Calculated properties

HfGe₂SiO₈ (space group #65) was studied in HSE06@PBE, where its calculated energy band gap equals 4.16 eV.
LiTi₂N₃ (space group #63) was studied in HSEsol, where its calculated energy band gap equals 0.55 eV.
In₂GaP₃ (space group #156) (fixed In₂GaAs₃ cell) was studied in HSEsol, where its calculated energy band gap equals 0.68 eV.
GaAlN₂ (space group #123) was studied in HSE06@PBE, where its calculated energy band gap equals 2.36 eV.